Formula & Symmetry & Theory & Result \\
\hline
LaHfNi2Si2 & P-3m1, trigonal & r²SCAN & interband ε2 (0.5 eV) 39; interband ε2 (0.75 eV) 21; interband ε2 (1 eV) 19; interband ε2 (1.25 eV) 19; interband ε2 (1.5 eV) 13; interband ε2 (2 eV) 15 \\
HgSnSe & Cmcm, orthorhombic & r2SCAN+rVV10 & nearest neighbours (Sn–Se) 2.74 Å; nearest neighbours (Hg–Hg) 3.06 Å \\
YbPdPb & P-62m, hexagonal & r²SCAN & colour CIELAB (L*) 80; colour CIELAB (a*) -2; colour CIELAB (b*) 6; colour CIELAB (C*) 6 \\
Tl2SbCl3F2 & P-1, triclinic & r2SCAN+rVV10 & energy above hull 5 meV/atom; cohesive energy 3.29 eV/atom; density 5.73 g/cm³; formation energy with spin-orbit coupling -1.581 eV/atom \\
BaTiSi3O9 & P-6c2 & r²SCAN & mean electron mass 6.20 m_e \\
Bi2CuAlS5 & Cmc2_1, orthorhombic & r²SCAN & bulk over shear modulus 1.53; longitudinal sound speed 3.05 km/s; transverse sound speed 1.80 km/s; mean sound speed 2.00 km/s; Debye temperature 212 K; minimum lattice thermal conductivity 0.47 W/(m K) \\
Li3Mg2PuO6 & C2/m, monoclinic & r2SCAN+U & calculated band gap 2.03 eV \\
C13H19ClGeN2 & P-1, triclinic & r2SCAN+rVV10 & volume 9.1 Å³/atom \\